- cubic Y2O3 (Ia-3), Co on Y's site, in its lowest form at each charge: DFT-HSE06 (remark: not checked against measurements) relaxation volume (charge state -2, electron reservoir at the VBM) 4.2 Å^3, V_rel (q = -2, EF = CBM) -5.1 Å^3